kieserite-type H2FeSO5, +1.5% shear, axes [100] and [010] by PBEsol (remark: not the ground state) => net moment 0.44 μB/atom
Li2 Nb1 Se2 in P-4m2, +1.6% (001) biaxial strain by LDA => density of states within about 0.2 eV of the Fermi level 0.766 states/eV per atom